Computed values

S at the (10-13)[1-210] symmetric tilt grain boundary in hcp Ru, substitutional at Ru site, 2.25 solute atoms/nm² | r²SCAN (remark: the solute changed the boundary's structure) | d_min(S-Ru): 2.26 Å | QTAIM (Bader) atomic charge of the S solute: -0.52 e | expansion normal to the boundary relative to the clean boundary: -0.05 Å
pristine (100) facet of Cu, ordered monolayer of the alcohol C12H26O (R-OH → RO* + ½ H2, R = dodecyl), areal density 4.51 nm⁻², 2-molecule supercell | r2SCAN+rVV10 on rev-vdW-DF2 geometries (remark: this kind of calculation missed its lab check; such changes were mostly too negative) | coating-induced work function change: -1.14 eV
substitutional Ti on Ru sites at the RuAl(110)/O-terminated α-quartz SiO2(0001) coincidence interface, area per solute 1.26 nm², supercell with 10:6 surface cells, rotation angle 0°, in-plane strains in SiO2 of 1.1% and -1% | PBEsol (remark: not checked against measurements; an idealized interface, with no sites tried inside the SiO2; the partner has distorted; the interface was relaxed in a higher electronic state) | minimum segregation energy over all sites, relative to a substitutional site in bulk RuAl (negative if bound): -2.26 eV
aqueous-phase silicon–nitrogen bond scission by H2F3⁻ in silicon oxynitride modeled as the Si(OSiH3)(NH2)2-NHSiH3 cluster, microsolvated by 3 extra waters, 1 mol/L etchant, associative route | ωB97M-V/SMD//B3LYP-D4 (remark: this method missed its lab check) | E_el(reactant complex) − E_el(separated reactants): -61.5 kJ mol⁻¹ | electronic energy of the Si–F bond-forming first transition state with respect to the separated reactants: -58.2 kJ mol⁻¹ | electronic energy change from the separated reactants to the first intermediate (adduct): -124.2 kJ mol⁻¹ | electronic energy change from the isolated reactants to transition state 2 (hydrogen transfer): -112.1 kJ mol⁻¹ | electronic energy of the adduct intermediate IM2 with respect to the separated reactants: -141.4 kJ mol⁻¹ | electronic energy at the third saddle point (forming Si···F bond) with the separated reactants taken as zero: -117.1 kJ mol⁻¹
monoclinic hafnium dioxide (P2_1/c), Y(Hf)–H(i) complex, charge -1, spin 1/2, about C1 symmetry, nucleus: Hf with 7 O at 2.12 to 2.24 Å and 1 H at 2.33 Å, with the most spin | r2SCAN on HSE06 geometries (remark: hardly checked against measurements for such a metal; this charge is never the stable one; the orbital term is left out, and may be large; the isotropic part lacks core polarization) | A_iso(¹⁷⁷Hf): -16.1 MHz | ¹⁷⁷Hf anisotropic hyperfine parameter b (A∥ = a + 2b): 5.56 MHz
amorphous In-Ga oxide (In:Ga = 1:5), O atom (bonded to 1 In and 2 Ga; 2.74 Å from the defect) at interstitial H (charge +1; as a hydroxyl; nearest metals Ga at 2.4 Å, Ga at 2.5 Å, Ga at 2.6 Å, Ga at 2.8 Å and Ga at 3.1 Å) | LAK on r2SCAN geometries (remark: such values missed their lab check; a learned potential made the glass; includes a lasting rearrangement of the glass) | ¹⁷O QCC (C_Q): 5.98 MHz
orthorhombic Hf0.5Zr0.5O2 slab between the (111) surfaces of two TiN electrodes, with a further 5.6 O atoms per square nanometre, O atom (bonded to 1 Si at 1.86 Å, 2 Hf at 2.19 to 2.43 Å and 2 Ti at 2.42 to 2.43 Å; bonded to the added Si; 1.3 Å outside the electrode's outer plane that the polarization points towards) at Si on Ti's site (in the electrode's outer plane that the polarization points towards) in a stack | r2SCAN ΔSCF (remark: atoms' shifts narrowly missed their lab check; one small model of the interface; the oxide has a head-to-head domain wall; the shift's zero is unsure by a few tenths of an eV) | O 1s core-level shift vs. the average line 3–5.5 Å from the metal in pristine orthorhombic Hf0.5Zr0.5O2: 0.45 eV
GaAl3P4 (P-43m), Ag on Ga's site, an ordered alloy | r²SCAN (remark: the spin is unsure) | number of singly occupied orbitals in the -1 charge state: 1 | number of singly occupied orbitals in the -2 charge state: 0.0